Computed values

According to HSE06, Y₄GaN₅ (#12) has an average Y-site bond length (6 nearest neighbors) of 2.404 angstrom.
According to HSE06, yttrium orthoaluminate (YAlO₃) (#11) has an average Y-site bond length (6 nearest neighbors) of 2.268 angstrom.
According to HSE06, Y5GaN6 (P2/m) has an average Y-site bond length (6 nearest neighbors) of 2.410 angstrom.
According to HSE06, barium yttrium tantalate (Ba₂YTaO₆) (#12) has an average Y-site bond length (6 nearest neighbors) of 2.238 angstrom.
At the r2SCAN level, ordered Y₂S₂.₅Te₀.₅ (#12) shows an average Y-site bond length (6 nearest neighbors) of 2.827 angstrom.
According to HSE06, YScGe₂O₇ (#5) has an average Y-site bond length (6 nearest neighbors) of 2.286 angstrom.